Simulation summary

At the r²SCAN level, LuBiMg$_{2}$O$_{6}$ (P$\bar{1}$) shows a calculated bandgap energy of 2.26 eV.

According to HSE06, BaLa2O4 (Pnma) has a calculated bandgap energy of 4.57 eV.